Computed values

r2SCAN, averaged at 300 K predicts that orthorhombic Ba2O4Te [Fmm2] has an average effective mass of holes of 3.00 m0.
a calculation of effective masses (r2SCAN on HSE06's structure, without spin-orbit coupling) gives Li2CaTa2O7 [I4/mmm] an average effective mass of holes of 3.04 m0, an electron effective mass for density of states calculations of 1.20 m0, an electron effective mass in the lightest direction of 0.31 m0, an energy separation to the next conduction band at the CBM of 0.14 eV, a density of states effective mass of holes mdh of 4.55 m0 and a hole effective mass in the lightest direction of 2.42 m0.
r2SCAN, averaged at 300 K predicts that Rb2Cd2TeO6 [C2/m] has an average effective mass of holes of 7.01 m0.
r2SCAN+rVV10, averaged at 300 K gives orthorhombic CaCl2IK [Cmcm] an average effective mass of holes of 1.02 m0.
r2SCAN+rVV10, averaged at 300 K predicts that Pd2ICl3 [P1] has an average effective mass of holes of 1.22 m0.
r2SCAN, averaged at 300 K predicts that orthorhombic GaPSi3 [Pmn21] has an average effective mass of holes of 0.43 m0.
a calculation of effective masses (r2SCAN on HSE06's structure, without spin-orbit coupling) predicts that chalcopyrite AgInS2 [I-42d] has an average effective mass of holes of 0.86 m0, an electron effective mass for density of states calculations of 0.14 m0, an electron effective mass in the lightest direction of 0.14 m0, an electron effective mass in the heaviest direction of 0.16 m0, an energy separation to the next conduction band at the CBM of 2.33 eV and a density of states effective mass of holes mdh of 0.95 m0.
r2SCAN+rVV10, averaged at 300 K predicts that tetragonal copper monoiodide has an average effective mass of holes of 0.76 m0. As measured, CuI (γ, F-43m) has a hole mass of 1.4 m_e.
r2SCAN+D4, averaged at 300 K predicts that orthorhombic CuLuSe2 [Pnma] has an average effective mass of holes of 0.74 m0.
r2SCAN, averaged at 300 K gives monoclinic HfO8Sn2Zr [P2] an average effective mass of holes of 5.33 m0.
r2SCAN+rVV10, averaged at 300 K predicts that CrBr2 [C2/m] has an average effective mass of holes of 2.99 m0.
r2SCAN, averaged at 300 K predicts that rhombohedral silver bismuth ditelluride [R-3m] has an average effective mass of holes of 0.218 m0.